crystal & symmetry & theory & C_abs/V of a small sphere in water (400–700 nm) [μm²/μm³] & C_abs/V of a small sphere in water (700–1350 nm) [μm²/μm³] \\
\hline
Fe2ZnC & #160 & r²SCAN & 15 & 4.0 \\